{"compound": "InHf4C2Sb", "space_group": "P-6m2", "system": "(11-20)-oriented surface, 6.7 Å film", "method": "HSEsol", "remark": "doubtful: it includes the strain energy of another functional's geometry", "surface formation energy [J m⁻²]": 2.2}
{"compound": "AlRh3", "space_group": "I4/mmm", "system": "(100)-oriented surface, 3.8 Å film", "method": "BEEF-vdW", "remark": "doubtful: it includes the strain energy of another functional's geometry", "surface formation energy [J m⁻²]": 2.3}
{"compound": "scheelite-type ScVO4", "space_group": "I41/a", "system": "(001) surface, 7.9 Å film", "method": "HSE06", "surface formation energy [J m⁻²]": 0.5}
{"compound": "Cu2Mg2Ca", "space_group": "I4/mmm", "system": "(100)-oriented surface, 4.2 Å film", "method": "r2SCAN+D3(BJ)-ATM", "surface formation energy [J m⁻²]": 1.0}
{"compound": "Ca3SnSe4", "space_group": "P4/mmm", "system": "(110) surface, 14.7 Å film", "method": "LDA", "remark": "doubtful: it includes the strain energy of another functional's geometry", "surface formation energy [J m⁻²]": 0.5}
{"compound": "Pd8Rh", "space_group": "I4/mmm", "system": "(100)-oriented surface, 8.2 Å film", "method": "PBEsol", "surface formation energy [J m⁻²]": 2.0}
{"compound": "Ta2CaO6", "space_group": "C2/m", "system": "(010)-oriented surface, 3.8 Å film", "method": "HSE06", "surface formation energy [J m⁻²]": 0.8}
{"compound": "NaRb2P", "space_group": "P63/mmc", "system": "(10-10)-oriented surface, 13.7 Å film", "method": "PBEsol", "surface formation energy [J m⁻²]": 0.4}
{"compound": "chalcopyrite Ga0.5Al0.5As", "space_group": "I-42d", "system": "(110)-oriented surface, 10.0 Å film", "method": "mBEEF", "remark": "doubtful: it includes the strain energy of another functional's geometry", "surface formation energy [J m⁻²]": 0.8}
{"compound": "TiNi martensite", "system": "(001)-oriented surface, 13.9 Å film", "method": "HSE12s", "remark": "doubtful: it includes the strain energy of another functional's geometry", "surface formation energy [J m⁻²]": 1.9}
{"compound": "Mg4NiCu", "space_group": "P4/mcc", "system": "(101) surface, 8.0 Å film", "method": "LDA", "remark": "doubtful: it includes the strain energy of another functional's geometry", "surface formation energy [J m⁻²]": 1.1}
{"compound": "ordered GaP0.6As0.4", "space_group": "Imm2", "system": "(100)-oriented surface, 3.9 Å film", "method": "r2SCAN+D4", "remark": "doubtful: it includes the strain energy of another functional's geometry", "surface formation energy [J m⁻²]": 0.8}
{"compound": "AlRu3Nb2", "space_group": "P4/mmm", "system": "(110)-oriented surface, 6.6 Å film", "method": "MS0", "remark": "doubtful: it includes the strain energy of another functional's geometry", "surface formation energy [J m⁻²]": 2.4}
{"compound": "SnPd6La2", "space_group": "P-3m1", "system": "(10-11)-oriented surface, 7.7 Å film", "method": "PET-OMAD-S (machine-learned potential)", "surface formation energy [J m⁻²]": 1.2}
{"compound": "Sc2SbBi", "space_group": "Pbcm", "system": "(010)-oriented surface, 10.8 Å film", "method": "optB86b-vdW", "remark": "doubtful: it includes the strain energy of another functional's geometry", "surface formation energy [J m⁻²]": 1.0}
{"compound": "GaIn3P2Sb2", "space_group": "R3m", "system": "(11-20)-oriented surface, 4.3 Å film", "method": "HSE06", "remark": "doubtful: it includes the strain energy of another functional's geometry", "surface formation energy [J m⁻²]": 0.4}